DFT results

- H-decorated V_Ga near the Al₂O₃/GaN(0001) interface, distance from interface 1 0.8 Å, within GaN, (0001) Ga-face in contact with Al₂O₃: HISS (remark: one site in one model; a metastable level in HSE06; includes a wider rearrangement of the stack; a broken-symmetry spin state; the same calculation in HSE06 missed its lab check) +1/0 trap level above the GaN valence band edge 0.77 eV